First-principles data

Crystal	Symmetry	System	Functional	Harmonic mean of the directional hole effective masses [mₑ]
cubic CsPbI3 (caesium lead triiodide)	Pm-3m	constrained to the CsPbBr3 lattice	DFT-r2SCAN	0.060